Computed values

Within r2SCAN, ordered Sn0.5Si0.5C (P-4m2) (remark: doubtful: it includes the strain energy of another functional's geometry) is found to have a ΔHf of 0.3 eV per atom.
Within RPBE, RbCuTiN2 (P-4m2) (remark: doubtful: it includes the strain energy of another functional's geometry) is found to have a ΔHf of -0.4 eV per atom.
Within SevenNet-0 (machine-learned potential), L12 Fe3Ni is found to have a ΔHf of 0.0 eV per atom.
Within MACE-MPA-0 (machine-learned potential), NiZn (R-3m) is found to have a ΔHf of -0.1 eV per atom.